[PBE+U] Cs2RbVF6 (space group P-1): mean atomic volume = 20.9 Å³ per atom
[HSE06 hybrid DFT] Cu4FeSi2S7 (space group C2) (remark: not the ground state): mean atomic volume = 18.1 Å³ per atom
[MACE-MPA-0 (machine-learned potential)] Ga3In2SbN3As3 (space group P31m): mean atomic volume = 21.1 Å³ per atom
[DFT (PBEsol)] Al2CdB6 (space group P6/mmm, No. 191): mean atomic volume = 9.3 Å³ per atom
[r2SCAN meta-GGA] LaNiSb (space group P63/mmc): mean atomic volume = 23.8 Å³ per atom
[DFT (PBEsol)] MnIn3Mg2S8 (space group R-3m, No. 166): mean atomic volume = 21.3 Å³ per atom
[r2SCAN meta-GGA] In4P2BiSb (space group Pmm2, No. 25), uniaxial strain ε = -1.5% along [100]: mean atomic volume = 30.7 Å³ per atom
[DFT (PBEsol)] MgGeP2 (magnesium germanium phosphide) (space group I-42d, No. 122), (001) biaxial strain, ε = +2%: mean atomic volume = 22.1 Å³ per atom
[optB88-vdW] C5H3BrN2O2 (space group P1, No. 1), under 4 GPa: mean atomic volume = 10.0 Å³ per atom
[r2SCAN meta-GGA] Co4NiAg3 (space group R-3m): mean atomic volume = 13.4 Å³ per atom
[r2SCAN meta-GGA] PdCuAsSeS (space group Cmc21): mean atomic volume = 18.6 Å³ per atom
[r2SCAN meta-GGA] In5Fe (space group I4/mcm, No. 140): mean atomic volume = 23.0 Å³ per atom